crystal & case & functional & remark & result \\
\hline
Al(CH3)ClI adsorbed on Al-terminated θ-CuAl2(001) & - & rev-vdW-DF2 & - & d_min(Al_ads-Al_surf) 2.57 Å; shortest interfacial Cl–Al bond, adsorbate Cl to surface Al 2.40 Å; shortest interfacial I–Al bond, adsorbate I to surface Al 2.81 Å; Al–C bond length in the adsorbate 1.96 Å; C–H bond length in the adsorbate 1.10 Å; Al–Cl bond length in the adsorbate 2.34 Å \\
Al(Me-amd)I2 on Al3Sc(111) terminated by both Al and Sc & Me-amd: N,N'-dimethylacetamidinate & rev-vdW-DF2 & an adsorbate has partly split; some starts fell apart, so it may be short-lived & d_min(Al_ads-Al_surf) 2.82 Å; shortest interfacial Al–Sc bond, adsorbate Al to surface Sc 2.98 Å; shortest interfacial N–Sc bond, adsorbate N to surface Sc 2.42 Å; shortest interfacial I–Sc bond, adsorbate I to surface Sc 2.95 Å; shortest interfacial I–Al bond, adsorbate I to surface Al 2.96 Å; maximum Al–N bond distance in the adsorbate 2.00 Å \\